Computed values

| formula | symmetry | functional | remark | result |
|---|---|---|---|---|
| Sc3BN | Cmcm | r²SCAN | the magnetic order is undecided | maximum on-site magnetic moment 0.17 μ_B; magnetisation μ_0M 0.06 T; magnitude of the spin polarization at the Fermi level 15 %; magnetic energy difference ΔE = E_other − E_FM (lowest-energy other order) 0.0 meV per magnetic atom |
| titanium dichloride (TiCl2) | P63/mmc | HSE06+D3 | - | maximum on-site magnetic moment 1.20 μ_B; magnetisation μ_0M 0.00 T |